Formula & Case & Functional & Remark & Result \\
\hline
atomic Al adsorbed on Rh(111) precovered with 11.4 Al per nm² & 1.57 nm² cell & r2SCAN+rVV10//rev-vdW-DF2 & the same calculation in rev-vdW-DF2 missed its lab check on clean surfaces; the surface itself rearranges; the layer has a lower arrangement that the search missed; the search may have missed a lower arrangement of the layer; the slab's lower magnetic state isn't used & formation energy against Al(s) -1.10 eV \\
IrCl(CO) adsorbed on Al/Ir-terminated IrAl(110) precovered with 4.9 I per nm² & 1.02 nm² cell & optB88-vdW//rev-vdW-DF2 & the same calculation in rev-vdW-DF2 missed its lab check on clean surfaces & ΔE_form, energy zero set by solid Ir and CH4, H2O, HCl and H2 gases 0.93 eV; change in adsorption energy relative to the clean surface (positive = weaker binding) 0.43 eV \\
Ir(100) with adsorbed CC(O)CCHO & - & rev-vdW-DF2 & this method missed its lab check & ΔE_f (vs. CH4(g), H2O(g), H2(g)) 4.92 eV \\
CH2 adsorbed on the Ru(10-15) surface precovered with 7.4 × 10^14 CH3/cm² & supercell area of 1.35 nm² & r2SCAN+rVV10//rev-vdW-DF2 & the same calculation in rev-vdW-DF2 missed its lab check on clean surfaces & reaction energy of formation from gaseous CH4 and gaseous H2 0.97 eV; change in adsorption energy relative to the clean surface (positive = weaker binding) 0.66 eV \\
Al vacancy near the interface of SiO2 deposited on the polar faces of Al0.25Ga0.75N & 5.8 Å into the Al0.25Ga0.75N from interface 1, the metal face, (0001), of Al0.25Ga0.75N against SiO2, at a site bonded to 4 N, Fermi level at the VBM of Al0.25Ga0.75N, against fcc Al & r²SCAN & one site in one model; not converged with the cell's size; an unsure charge correction; not checked against measurements & E^f (q = -3) 13.65 eV \\
extra O atom at an interstitial site near the amorphous HfO2/amorphous InGa3Zn2O8 interface & d = 0.7 Å into a-HfO2 from interface 1, configuration 2 O at q = +2 and 2 Hf + 2 Zn at q = -2, E_F − E_V(a-InGa3Zn2O8) = 0, O2-molecule chemical potential & HISS & one site in one model; not converged with the cell's size; not checked against measurements & E^f (q = +2) -2.85 eV; E^f (q = +1) -1.20 eV \\
SiH2CH3 on NiSi2(111) with Si termination and an Cl precoverage of 9.5 per nm² & supercell area of 1.15 nm² & optB88-vdW//rev-vdW-DF2 & the same calculation in rev-vdW-DF2 missed its lab check on clean surfaces; the surface itself rearranges; the layer rearranges into a higher form than its reference, and a lower one may exist & ΔE_f (vs. CH4(g), SiH4(g), H2(g)) 0.69 eV; change in adsorption energy relative to the clean surface (positive = weaker binding) 1.21 eV \\
N_O in amorphous In-Zn oxide (In:Zn = 5:1) & O site, d(In–O) = 2.05, 2.09, 2.09 Å in the defect-free cell, E_F = E_CBM, chemical potentials from ½N2 and ½O2 & HSE & a learned potential made the glass; not checked against measurements, and a related check on crystals missed; one site in one model; may include the glass's own relaxation; includes a lasting rearrangement of the glass & defect formation energy E^f[X^q] for q = +1 4.56 eV; defect formation energy E^f[X^q] for q = -1 3.89 eV \\
interstitial O in amorphous In-Ga-O with an In/Ga atomic ratio of 3/1 & at a site where it rests at charge 0 as a peroxide ion, with O bonded to In at 2.18 Å, In at 2.20 Å, In at 2.37 Å, and O bonded to Ga at 2.14 Å, In at 2.19 Å, Fermi level at the conduction band minimum, against ½O2 & HSE & a learned potential made the glass; not checked against measurements, and a related check on crystals missed; one site in one model & defect formation energy E^f[X^q] for q = -2 0.02 eV \\
CH2OH adsorbed on Mo(110) with an Cl precoverage of 5.3 nm⁻² & supercell area of 1.12 nm² & optB88-vdW//rev-vdW-DF2 & the same calculation in rev-vdW-DF2 missed its lab check on clean surfaces; the layer rearranges into a higher form than its reference, and a lower one may exist & ΔE_f (vs. CH4(g), H2O(g), H2(g)) 1.05 eV; change in adsorption energy relative to the clean surface (positive = weaker binding) 0.57 eV \\
Ge vacancy near the interface of pseudomorphic Si on Si0.75Ge0.25(001) & 7.5 Å within the Si0.75Ge0.25 at interface 1, 2×Ge + 2×Si bonds at the site, E_F = VBM(Si0.75Ge0.25), referenced to Ge & HISS & one site in one model; includes a wider rearrangement of the stack; not checked against measurements & E^f (q = +2) 3.89 eV; E^f (q = +1) 3.91 eV; E^f (q = 0) 4.26 eV; E^f (q = -1) 4.91 eV \\
Hf-site Ga near the a-HfO2/a-InGaZnO4 interface & 1.7 Å into the amorphous HfO2 from interface 2, at a site bonded to 6 O, Fermi level at the VBM of amorphous InGaZnO4, against α-Ga and hcp Hf & r²SCAN & one site in one model; not checked against measurements & E^f (q = +1) 5.95 eV; E^f (q = 0) 6.96 eV; E^f (q = -1) 7.78 eV \\